First-principles data

Ti2HfCN2 [Cm], neutral C vacancy, under -1.5% of biaxial strain in the (11-20) plane, 24-atom cell, from the pure elements by PET-MAD-S 1.6 (machine-learned potential) → defect formation energy 1.69 eV